According to r²SCAN+rVV10 on rescaled rev-vdW-DF2 geometries, outward migration of S at the Si-terminated (111) face of C54-phase TiSi2 (axes a < b < c, 1.5 S atoms/nm², from its most stable site 2.15 to 4.3 Å deep to that up to 2.15 Å deep) (remark: not checked against measurements; the clean surface is partly reconstructed; metastable, as a structure with a displaced host atom lies over 1 eV lower; the saddle leads to a state with a displaced host atom; not the effective barrier, as the route passes a lower minimum that would trap the atom) has an energy of the saddle point relative to the starting site, without zero-point energy of 0.07 eV.